First-principles data

As measured, Si0.5Ge0.5 (alloy, amorphous) has an optical gap of 1.43 eV (film, hydrogenated a-Si,Ge:H, about 50 at.% Ge, magnetron sputtered, Tauc plot). When ordered Si<sub>0.5</sub>Ge<sub>0.5</sub> (Imm2) (+2% (001) biaxial strain) is calculated with B3PW91 (remark: doubtful: the step to a band edge, which was taken from another method's bands, may not hold here), the calculated band gap is 1.0 eV.

We ran DFT-PBEsol on ordered In<sub>0.5</sub>Ga<sub>0.5</sub>P (P3m1) (under 6 GPa) and found that its volume is 21 Å³/atom.

When InAl3O6 (R3) (on the lattice of GaAl3O6) is calculated with DFT-HSE06, the calculated band gap is 6.0 eV.

We ran DFT-PBE on Ti<sub>2</sub>AgAl intermetallic (P4/mmm) and found that its formation energy is -0.2 eV/atom.